DFT results

- 1L-TaOF2 in the NbOI2-type phase, structure relaxed starting from a polar configuration: r2SCAN+rVV10 (remark: not checked against measurements; it has no polar well; another form is lower than the polar one) geometric thickness (between the outermost planes of atomic centers) 3.19 Å
- α-In2Se3-type Ga2SeTe2 monolayer ordered Se-Ga-Te-Ga-Te upward, initialized polar with the tetrahedrally coordinated metal underneath the octahedrally coordinated one, then relaxed: r2SCAN+rVV10 (remark: not checked against measurements; rough, as the gap is nearly or fully closed; the polar form is unstable; another form is lower than the polar one) geometric thickness (between the outermost planes of atomic centers) 6.76 Å, height of the middle anion above the metals' mean 0.408 Å, out-of-plane polarization P_2D (positive upward) -5.17 pC/m, V(top vacuum) − V(bottom vacuum) -0.584 V